Computed values

A (10-11)-oriented surface of Nb2InC MAX phase (In termination above Nb and C) was studied in r2SCAN meta-GGA, where its vacuum work function equals 4.1 eV. A (10-10)-oriented surface of IrGe4 (space group P3_121, trigonal) (Ge termination above Ge and IrGe2) was studied in r2SCAN meta-GGA, where its vacuum work function equals 4.5 eV. A (11-1)-oriented surface of SrAs3 (space group C2/m, monoclinic) (a half-occupied layer of As termination above As and As) was studied in r2SCAN+rVV10, where its vacuum work function equals 4.4 eV. A (130)-oriented surface of Ti2Ge3Si (space group C222_1, orthorhombic) (Ti2Ge3Si termination above Ti2Ge3Si) was studied in r2SCAN meta-GGA, where its vacuum work function equals 4.2 eV.